crystal  space group  theory  result
TlNiMn2O6  Immm  r2SCAN meta-GGA  formation energy per atom -1.48 eV atom⁻¹
Th3SiAs2  P4/nmm  r2SCAN meta-GGA  V/N 27.4 Å³ per atom
KBa2InTe4  I-42m  DFT (PBE)  density 5.15 g/cm³; decomposition energy ΔE_d (compound minus competing phases) 56 meV/atom; E_coh per atom 3.28 eV atom⁻¹
TaI2Br3  Pmmn  rev-vdW-DF2  density 4.64 g/cm³; decomposition energy ΔE_d (compound minus competing phases) 63 meV/atom
double perovskite Ba2CuTeO6  -  DFT (PBE)  theoretical minimum direct band gap 0.67 eV
Cs2AgCuBr6  I4/mmm  r2SCAN+rVV10  formation energy per atom -1.11 eV atom⁻¹
Mn2C  Pnnm  r2SCAN meta-GGA  largest atomic magnetic moment 2.55 Bohr magnetons; magnetization 1.95 T; magnitude of the spin polarization at the Fermi level 13 %; magnetic energy difference ΔE = E_other − E_FM (lowest-energy other order) 75 meV per magnetic atom
KLi(N3)2  C2/m  r2SCAN meta-GGA  density 1.86 g/cm³; decomposition energy ΔE_d (compound minus competing phases) 84 meV/atom; E_coh per atom 4.01 eV atom⁻¹